Computed values

compound & symmetry & case & theory & remark & result \\
\hline
reaction Al(N(CH3)2)2(iPr-amd)* → Al(N(CH3)2)(iPr-amd)* + N(CH3)2* on Al-terminated NiAl(100) & - & iPr-amd: N,N'-diisopropylacetamidinate & rev-vdW-DF2 & this method missed its lab check & forward barrier E_a,fwd, referenced to the adsorbed reactant 0.50 eV; E_a,app (from the gas-phase reactant) -2.50 eV \\
intermediate in the aqueous cleavage of the Si-O bond of Si(OH)3-OTi(OH)3 (a cluster model of a silicate of Ti) by H3PO4 & - & 3 further explicit waters, etchant at 1 mol/L, associative path; at this point: adduct & ωB97M-V/SMD//B3LYP-D4 & - & Wiberg bond index of the Si–O bond to the leaving group 0.64; charge of the central Si in Knizia's intrinsic atomic orbital scheme 1.86 e; IAO charge on the leaving O -0.81 e \\
amorphous InGaZnO4 with a surface OH density of 6.9 nm⁻² & - & band of the Ga-O stretch of OH bonded to Ga (the higher in wavenumber of 2 such; one mode per cell) at the reacting site before the step O-H* + HfCl4 → O-HfCl3* + HCl, computational cell 1.2 nm² in area & rev-vdW-DF2 & not checked against measurements; one small patch, and a learned potential made the glass & infrared intensity per cell for polarization perpendicular to the surface 22 km/mol \\
non-crystalline In-Ga oxide of metal composition In:Ga = 1:2 & - & O atom (bonded to 3 In and 1 Ga at 2.12 to 2.20 Å), pristine, quenched model 5 & HSE06 on r2SCAN geometries & such values missed their lab check; a learned potential made the glass & C_Q(¹⁷O) 2.35 MHz \\
amorphous 1:4:1 indium-gallium-zinc oxide & - & Ga atom (bonded to 6 O; 3.61 Å from the defect) at interstitial H (charge -1; as a hydroxyl; nearest metals Ga at 2.5 Å, Ga at 2.6 Å, In at 2.8 Å, Ga at 2.8 Å and Ga at 3.6 Å) & r2SCAN & not checked against measurements; a learned potential made the glass; metals trap two of the electrons, and in HSE06 such forms are almost never as stable as charge +1; without the cell's charged background, about 0.2 eV higher per unit of positive charge; with the core hole its sign may differ & initial-state Ga 1s binding energy relative to the average for gallium in the defect-free film -0.26 eV; defect-induced initial-state shift in the Ga 1s binding energy of the same atom -0.21 eV \\
non-crystalline In-Ga oxide of metal composition In:Ga = 1:1 & - & O atom (bonded to 2 In and 1 Ga; 2.54 Å from the defect) at an O vacancy with one H 3.2 Å away (charge -1; as H on metal; the missing O was bonded to 1 In and 2 Ga; the metals nearest to the vacant site are In at 1.7 Å, Ga at 1.7 Å, Ga at 2.2 Å, Ga at 2.6 Å and Ga at 3.5 Å) & r2SCAN & such values missed their lab check; a learned potential made the glass; metals trap two of the electrons, and in HSE06 such forms are almost never as stable as charge +1; includes a lasting rearrangement of the glass & C_Q(¹⁷O) 6.08 MHz; asymmetry η_Q of the quadrupole coupling tensor 0.41 \\
NaCl-type ZnO with Al on 12.5% of cation sites, compensated by 6.25% cation-site vacancies & - & zero stress, one Zn39Al6O48 special quasirandom structure (SQS) & HSE06 on r2SCAN+rVV10 geometries & not checked against measurements & ΔE_v relative to wurtzite (anion alignment) -0.21 eV; conduction-band offset relative to the wurtzite phase, aligned at the anions 0.36 eV \\
oxygen-vacancy–chlorine complex near the interface of an amorphous HfO2 film on amorphous SiO2 & - & 5.5 Å into the a-HfO2 from interface 1 & HISS & one site in one model; shallow levels aren't counted; includes a wider rearrangement of the stack; its depth differs with its charge & equilibrium trap charge state with E_F at E_v of a-HfO2 3 e; q(E_F = E_CBM), a-HfO2 -1 e \\
substrate-free ultrathin film of anatase-type TiO2 (parent space group I41/amd, (101) orientation, 6 cation layers) & - & 2×1, bare, 1 Hf for Ti per cell (39 Å²), dopants in the topmost cation layer & LDA on r2SCAN+rVV10 geometries & not checked against measurements & solution energy (taking up monoclinic HfO2 and giving off rutile TiO2) 0.437 eV per Hf; change in E_vac(dopant side) − E_vac(far side) due to doping 0.14 eV \\
reaction AlH3(N(CH3)3)* → AlH3* + N(CH3)3* on Al/Ir-terminated IrAl(110) precovered with 2.9 CH2CHCH2 per nm² & - & slab area 1.02 × 10⁻¹⁴ cm² per cell & harmonic transition-state theory on rev-vdW-DF2 & this method missed its lab check on clean surfaces' barriers; a bond is so stretched that an adsorbate may be little more than its pieces; the barrier may be far too high, as the path may not begin at the reactant's lowest pose; only an estimate, as no saddle converged; may be too fast, as any rise to the separated fragments isn't counted & base-10 logarithm of the forward reaction rate constant in s⁻¹ at 200 °C 6.2; base-10 logarithm of the forward reaction rate constant in s⁻¹ at 300 °C 7.5; base-10 logarithm of the forward reaction rate constant in s⁻¹ at 400 °C 8.4 \\
clean NiSi(010) (Pnma setting, b the shortest axis) & - & I atom (bonded to Si, and to Ni of the surface) of intact adsorbed SiI4, coverage = 0.89/nm2 & RPBE ΔSCF on r2SCAN+rVV10 geometries & its lab check passed, but had no case like this; the thin slab distorts; the surface is metastable, as it has a lower form; partly dissociated, with a bond stretched by over 18%; at best metastable, as a reacted form is lower & BE(I 3d5/2) relative to the Fermi edge with single-line experimental calibration 619.64 eV \\
bare (110)-oriented tungsten surface & - & N atom (in C2H6N; bonded to 2 C, and to 2 W of the surface) of the adsorbed product of the step Ta(NMe2)5 → Ta(NMe2)4* + NMe2*, coverage = 0.88/nm2 & r2SCAN+rVV10 & the product may have lower forms & N–C bond length 1.46 Å; shortest N–W bond length to the surface 2.20 Å; longest adsorbate–surface N–W bond 2.24 Å; height z (z = 0 at the top heavy atom of the adsorbate-free surface) 1.8 Å \\
amorphous SiO2 with 4.1 OH per nm² & - & reaction (O)2Sn(NMe2)2* + H2O → (O)2Sn(NMe2)(OH)* + HNMe2 (co-reactant's ligand exchange; following O-H* + Sn(NMe2)4 → O-Sn(NMe2)3* + HNMe2 and then O-H* + O-Sn(NMe2)3* → (O)2Sn(NMe2)2* + HNMe2; the grafted Sn is bonded to two O of the surface), 1.45 nm² cell & HSE06-D3(BJ)//r2SCAN+rVV10 & one patch of a glass that a learned potential made & calculated energy gap of the unreacted thin slab including surface states 4.35 eV; highest occupied orbital energy E_HOMO of the unreacted slab (vacuum level at zero) -6.33 eV; energy of the slab's lowest unoccupied state relative to the vacuum level before reaction -1.99 eV; calculated energy gap of the thin slab including surface states at the reaction's saddle point 3.95 eV; calculated E_gap (thin slab, incl. surface states, after reaction, any gas product removed) 4.20 eV; highest occupied level of the slab relative to the vacuum level after the reaction and removal of any gaseous product -6.48 eV \\
magnesia & - & Al-H pair (Al_Mg–H_i), charge +1, spin 1/2, about Cs symmetry, nucleus: H with 4 Mg at 1.84 to 1.91 Å and 4 O at 1.91 to 1.98 Å, part of the defect and with the most spin & PBEsol on HSE06 geometries & this charge is never the stable one & isotropic hyperfine constant a of the ¹H nucleus 1031 MHz; ¹H dipolar hyperfine coupling T (A∥ = a_iso + 2T) 1.48 MHz; atomic spin population (Voronoi partitioning) 0.455 electrons \\
Pd2Si & P-62m & free-standing 1.25 nm thick (0001) film, 7 atomic layers, both faces Pd/Si-terminated and cut 1.75 Å above the next Pd/Si layer & RPBE on rescaled r2SCAN geometries & this method missed its lab check on elements' work functions & workfunction ϕ 4.29 eV \\
hydroxylated Al2O3(0001) of the α phase, with 15.3 bridging OH groups per nm² & - & reaction O-H* + TiI4 → O-TiI3* + HI (first ligand exchange), simulation box cross-sectional area: 1.37 nm2 & r2SCAN+rVV10 & - & outward dipole moment change Δμ per cell after the reaction step, relative to the surface before it, excluding any gas-phase product -1.32 e Å \\